DFT results

Calculations on SbFeO₃ in R3c with PBEsol (remark: not the ground state) yield a density of states within about 0.2 eV of the Fermi level of 0.525 states/eV per atom and a spin polarisation near the Fermi level of -45.60 %.

Calculations on NaCrMoS4 in P2/m with PBEsol (remark: doubtful) yield a density of states within about 0.2 eV of the Fermi level of 0.321 states/eV per atom, a spin polarisation near the Fermi level of -37.58 % and a largest spin moment on one atom of 2.426 μB.

With rev-vdW-DF2, we obtain for MoTi2NbN4 in P2/m (on the lattice of ZrTi2NbN4) a density of states within about 0.2 eV of the Fermi level of 0.513 states/eV per atom.

Calculations on YCu in Pm-3m with PBEsol yield a density of states within about 0.2 eV of the Fermi level of 0.578 states/eV per atom, a mean Fermi velocity of 5.888 10⁵ m/s, a Drude plasma energy (mean over directions) of 5.269 eV and a resistivity times mean free path, ρλ (mean over directions) of 11.03 10⁻¹⁶ Ω m².

With PBEsol, we obtain for tantalum(III) nitride in F-43m (using the HfN cell parameters) a density of states within about 0.2 eV of the Fermi level of 0.699 states/eV per atom and a mean Fermi velocity of 3.679 10⁵ m/s.

With rSCAN, we obtain for L10 NiZn in P4/mmm (under biaxial strain of -1.6% in the (001) plane) a density of states within about 0.2 eV of the Fermi level of 0.301 states/eV per atom and a mean Fermi velocity of 7.751 10⁵ m/s.

Calculations on bcc caesium (under biaxial strain of +1.5% in the (111) plane) with r2SCAN yield a density of states within about 0.2 eV of the Fermi level of 1.173 states/eV per atom and a mean Fermi velocity of 5.886 10⁵ m/s.

Calculations on TiVZn₆ in P4/mmm (+0.5% uniaxial deformation along [110]) with PW91 yield a density of states within about 0.2 eV of the Fermi level of 0.665 states/eV per atom.